Fr₂K₂BrCl₃ (Pm, #6) by r²SCAN → highest zone-centre vibration of the computed cell 137.6 cm⁻¹, energy of mixing from FrKCl2 and FrKBr2 in the R-3m structure 3.449 meV/atom
Na₄Au₂PSb (Amm2, #38) by TPSS → volume 24 Å³ per atom
hexagonal cadmium(II) selenide, biaxially strained by -1.5% in the (0001) plane, cell otherwise fixed by optB86b-vdW → energy relative to the unstrained cell 5.168 meV/atom, mean in-plane stress, positive in tension -1.743 GPa
HfZrTa₂V₄Ge₄ (I4mm, #107) by rSCAN → density of states within about 0.4 eV of the Fermi level 0.449 states/eV per atom
LiGeP (P3m1, #156) by r²SCAN → hole mass (harmonic mean over directions) 0.525 m_e
RbTlS₅ (rubidium thallium sulfide) (Cm, #8) by MACE-MPA-0 (machine-learned potential) (remark: doubtful: it relaxed to a cell whose proportions differ from the given one's by over 8%; without LO-TO splitting) → top optical phonon 454 cm⁻¹
BaNiSnGe₂ (barium nickel tin germanide) (I4mm, #107) by MACE-MPA-0 (machine-learned potential) → elastic constant C44 34.43 GPa, Poisson's ratio (Hill average) 0.282, longitudinal speed of sound in a polycrystal 4.026 km/s, transverse speed of sound in a polycrystal 2.217 km/s, elastic Debye temperature 259.2 K
Li₃MoO₃F₃ (R3, #146), -1% (0001) biaxial strain by PET-MAD-S 1.6+D3(BJ) (machine-learned potential) → energy relative to the unstrained cell 0.947 meV/atom, mean in-plane stress, positive in tension -1.578 GPa
RbK₂ScCl₆ (rubidium potassium scandium chloride) (R3̄, #148) by r²SCAN → lowest optical phonon at the zone centre (negative if imaginary) 59.00 cm⁻¹, mean electronic relative permittivity 2.445, long-wavelength refractive index (mean over directions) 1.564, birefringence (extraordinary less ordinary index) 0.016
InSbSe₄ (C2/m, #12) by PBEsol → mean distance from the Se site to its 6 nearest neighbours 3.009 Å
intermetallic RuPt₄ (I4/m, #87) by PBEsol → volume 15 Å³ per atom
D022 tantalum trialuminide (I4/mmm, #139), biaxially strained by +2% in the (001) plane, cell otherwise fixed by r²SCAN (remark: without LO-TO splitting) → top optical phonon 338 cm⁻¹
SrAuSi (P63/mmc) by PET-OMat-S (machine-learned potential) (remark: without LO-TO splitting) → top optical phonon 280 cm⁻¹
intermetallic MgZrNi₂ (P4/mmm, #123) by HSE06 (remark: without LO-TO splitting) → top optical phonon 283 cm⁻¹
GaAl2N3 (P3m1) by r²SCAN → volume 11 Å³ per atom
Ti3Ga2 (R-3m) by PBEsol → lowest optical phonon at the zone centre (negative if imaginary) 126.8 cm⁻¹